Au3Pt2 (No. 166) by r²SCAN → wavenumber of the lowest-lying optical phonon at the Brillouin zone centre (negative if imaginary) 29.79 cm-1
AlSc2Zn (No. 51) by GGA-PBEsol → wavenumber of the lowest-lying optical phonon at the Brillouin zone centre (negative if imaginary) 48.96 cm-1, e-ph coupling constant 0.303, mean free path of electrons at 300 K 5.460 nm
Cu2Ge3S2Se3 (R3m), at 0.5 GPa by GGA-PBEsol → wavenumber of the lowest-lying optical phonon at the Brillouin zone centre (negative if imaginary) -46.21 cm-1
AcO6ScTe (No. 149), under uniaxial strain of -2% in the [0001] direction by GGA-PBEsol → wavenumber of the lowest-lying optical phonon at the Brillouin zone centre (negative if imaginary) 81.16 cm-1
NbNi3 (No. 223) by HSE → wavenumber of the lowest-lying optical phonon at the Brillouin zone centre (negative if imaginary) 98.36 cm-1
AlN (No. 225), under biaxial strain of +1.2% in the (001) plane by GGA-PBEsol → wavenumber of the lowest-lying optical phonon at the Brillouin zone centre (negative if imaginary) 415.5 cm-1, mean κ_lat (T = 300 K) 65.00 W m-1 K-1, lattice thermal conductivity perpendicular to the c axis at 300 K 62.13 W m-1 K-1, c-axis lattice thermal conductivity at 300 K 70.74 W m-1 K-1, average lattice thermal conductivity of the isotopically pure crystal at 300 K 65.05 W m-1 K-1 [expt.: unstrained AlN (P63mc): thermal conductivity 285 W/(m K) (300 K); unstrained AlN (wurtzite, P63mc): thermal conductivity 2.85 W/(cm K) (300 K, highest measured value)]
CaI4Sr (No. 10) by rev-vdW-DF2 → wavenumber of the lowest-lying optical phonon at the Brillouin zone centre (negative if imaginary) 35.47 cm-1
CSi (No. 24), under biaxial strain of +0.5% in the (001) plane by r²SCAN → wavenumber of the lowest-lying optical phonon at the Brillouin zone centre (negative if imaginary) 250.4 cm-1